Calculated properties

| Crystal | Space group | System | Method | Remark | Result |
|---|---|---|---|---|---|
| aluminium niobate | Cmmm | - | MACE-MPA-0 (machine-learned potential) | - | modulus of rigidity (Hill average) 99.05 GPa; VRH-averaged elastic modulus E 254.6 GPa; ν_VRH 0.285; aggregate compressional wave velocity VP 8.326 km s⁻¹; polycrystalline shear wave velocity 4.562 km s⁻¹; elastic-constant Debye temperature TD 687.4 K |
| TaAlCa2O6 | Fm-3m | - | r2SCAN | - | me* 0.79 m_0 |
| Al3Au5 | Cmmm | - | PET-OMat-S (machine-learned potential) | doubtful: it relaxed to a cell whose proportions differ from the given one's by over 8% | atomic volume 17 Å³/atom |
| Sc2SrBaTe6 | Cm | - | PBEsol | - | polycrystalline shear wave velocity 1.490 km s⁻¹; elastic-constant Debye temperature TD 150.6 K |
| SnGa5 | Cmmm | - | r2SCAN | without LO-TO splitting | ω_max(Γ) 141 cm-1 |
| AgIn2Ni3 | P6/mmm | - | AM05 | - | computed bandgap 0.0 eV |
| FeV3Nb2 | R-3m | +1.5% biaxial strain in the (0001) plane | SCAN | - | computed bandgap 0.0 eV |
| lithium tetraiodoaluminate | I-4 | - | LDA | - | wavenumber of the lowest-lying optical phonon at the Brillouin zone centre (negative if imaginary) 37.92 cm-1 |